Simulation summary

Formula; Functional; Distance between the newly bonded Pt and Si atoms in the first product [Å]; Mayer bond order (MBO) of the newly formed Pt–Si bond in the first product; net atomic charge of Pt in the first product by Hirshfeld partitioning [e]; r_H–C (new bond in product 2) [Å]; H–C Mayer bond order in the second product (new bond)
gas-phase silylation Pt(MeCp)(CH3)3 + SiHCl3 → Pt(SiCl3)(MeCp)(CH3)2 + CH4; ωB97X-D3(BJ); 2.25; 0.96; 0.40; 1.10; 1.00